Simulation summary

AlGa2As2Sb (Pmn2_1, no. 31), (100) face, 6.2 Å thick film by DFT (LDA) (remark: doubtful: it includes the strain energy of another functional's geometry) → surface energy 0.80 J/m²
rocksalt ZnO (Fm-3m, no. 225), (110) face, 15.1 Å thick film by rev-vdW-DF2 (remark: doubtful: it includes the strain energy of another functional's geometry) → surface energy 1.69 J/m²
Sc4AlN5 (C2/m), (100) surface, 13.6 Å film by PET-OMat-S (machine-learned potential) → surface energy 3.04 J/m²
B20 MnSi, (001) face, 6.7 Å thick film by DFT-PBEsol → surface energy 2.45 J/m²
theta-Al2Cu (I4/mcm), (101) surface, 5.6 Å film by WC (remark: doubtful: it includes the strain energy of another functional's geometry) → surface energy 1.26 J/m²
TaTiGe2 (Amm2, no. 38), (010) face, 7.5 Å thick film by DFT (LDA) → surface energy 1.94 J/m²
B1 AlAs, (001) face, 13.3 Å thick film by PBE+D3(BJ) (remark: doubtful: it includes the strain energy of another functional's geometry) → surface energy 0.75 J/m²
B1 ZrC, (001) face, 14.1 Å thick film by PET-OMAD-S (machine-learned potential) → surface energy 1.80 J/m² [measured: ZrC (Fm-3m): mean surface energy = 0.9 J/m²]
MnP-type NiGe, (001) face, 11.7 Å thick film by DFT (LDA) (remark: doubtful: it includes the strain energy of another functional's geometry) → surface energy 1.86 J/m²
MoW2Ta2 (I4mm, no. 107), (110) face, 6.8 Å thick film by DFT-PBE → surface energy 3.02 J/m²
AgCoV (Imm2, no. 44), (100) face, 7.5 Å thick film by DFT-PBE (remark: doubtful) → surface energy 1.81 J/m²
alpha-cristobalite SiO2 (P4_12_12, no. 92), (001) face, 7.0 Å thick film by DFT-PBE (remark: doubtful: it includes the strain energy of another functional's geometry) → surface energy 1.91 J/m² [measured: SiO2 (amorphous): mean surface energy = 0.259 J/m² (296 K, surface in air, HF solution calorimetry)]
Pt2Si (I4/mmm), (100) surface, 5.9 Å film by DFT-PBE (remark: doubtful: it includes the strain energy of another functional's geometry) → surface energy 1.42 J/m²
NbAl (P-6m2), (11-20) surface, 8.8 Å film by DFT-PBE → surface energy 1.82 J/m²
NiCoGeSi (Pmn2_1, no. 31), (010) face, 10.5 Å thick film by PET-OMat-S (machine-learned potential) → surface energy 1.85 J/m²
HfSi (P6_3/mmc, no. 194), (10-10) face, 12.9 Å thick film by DFT-PBEsol (remark: doubtful: it includes the strain energy of another functional's geometry) → surface energy 1.50 J/m²
MoO2 (Fd-3m, no. 227), (001) face, 8.1 Å thick film by BLYP → surface energy -0.19 J/m²
CdZn2Mg3O6 (P31m, no. 157), (10-10) face, 10.0 Å thick film by SevenNet-0 (machine-learned potential) → surface energy 1.07 J/m²
AlGa3As4 (Cm, no. 8), (010) face, 4.1 Å thick film by DFT-PBE → surface energy 0.47 J/m²
IrRuO4 (Cmmm, no. 65), (010) face, 6.3 Å thick film by SevenNet-0 (machine-learned potential) → surface energy 0.95 J/m²
NaCl-type LaSe, (001) face, 15.3 Å thick film by BLYP (remark: doubtful: it includes the strain energy of another functional's geometry) → surface energy 0.34 J/m²
Ni3Co2Fe (P4mm, no. 99), (110) face, 3.5 Å thick film by MACE-MPA-0 (machine-learned potential) → surface energy 2.25 J/m²
In5P4As (I-4m2, no. 119), (100) face, 8.5 Å thick film by DFT-PBE → surface energy 0.54 J/m²
Cu2Co (P-3m1, no. 164), (0001) face, 19.0 Å thick film by WC (remark: doubtful: it includes the strain energy of another functional's geometry) → surface energy 1.74 J/m²